Simulation summary

At the DFT-r2SCAN level, Sn5STe4 (space group R-3m) (at 8 GPa) shows a ΔV/V of -12.26 %.